{"formula": "monoclinic AsBi5Sb2Se4Te8", "sg": "Pm", "xc": "B1WC", "remark": "doubtful: it includes the strain energy of another functional's geometry", "mixing energy relative to Bi3SbSe2Te4 and As3SbSe2Te4 in the R3m structure [meV atom⁻¹]": 8.418}